Calculated properties

r²SCAN gives the (101) surface of HfTi3Mn2 [P4/mmm] (8.6 Å film) (remark: doubtful) a total magnetic moment per atom of 0.22 μB per atom.